Computed values

1. BaLaPd2Sb2 (space group #164), neutral Pd vacancy defect, 24-atom cell, from the pure elements: GGA-PBEsol formation energy 1.20 eV
2. In5Al2SiSb6 (space group #1), close pair: SCAN+rVV10 (remark: doubtful) calculated widest gap near the Fermi level 0.242 eV